{"formula": "[MnF(H2O)5]²⁺(aq)", "case": "high-spin octahedral, S = 2", "xc": "B3LYP-D4/C-PCM with 12 explicit outer waters", "Mn–F bond length (avg.) [Å]": 1.803, "d_avg(Mn–OH₂) [Å]": 2.081, "count of donated hydrogen bonds to outer-sphere water": 10, "number of hydrogen bonds accepted from outer-sphere water molecules": 1}